Computed values

| compound | symmetry | method | remark | energy difference ΔE with respect to the P-31m phase [meV atom⁻¹] |
|---|---|---|---|---|
| alpha-CW2 | P-3m1 | PW91 | doubtful: it includes the strain energy of another functional's geometry | 58.56 |